Computed values

Compound; Space group; Theory; Result
MgMn₄Si₈O₂₂; P1; HSE06; highest Mn on-site moment magnitude within atom-centered spheres 4.10 μ_B
PuCuIn₅; P4/mmm; r2SCAN; "mean Bader basin volume V_Bader of Pu 22.7 Å^3; mean Bader basin volume V_Bader of Cu 16.5 Å^3; mean Bader basin volume V_Bader of In 24.7 Å^3"